{"compound": "melt-quenched amorphous InGaZnO4 (quench rate 270 K/ps)", "system": "Zn atom (bonded to 4 O; 3.71 Å from the defect) at an O vacancy holding two H (charge 0; as two H on metals; the missing O was bonded to 3 Zn; nearest metals Zn at 1.6 Å, Zn at 2.1 Å, Zn at 2.3 Å, Zn at 3.1 Å and In at 3.7 Å)", "method": "HSE06 on r2SCAN geometries", "remark": "such values missed their lab check; a learned potential made the glass", "C_Q (e²qQ/h) of ⁶⁷Zn [MHz]": -27.1}